PtPd (space group Pmmn, No. 59); PET-OMAD-S (machine-learned potential); bulk modulus: 237 GPa
PtTeSe (space group Pmn21, No. 31); LDA; energy of formation: -0.25 eV per atom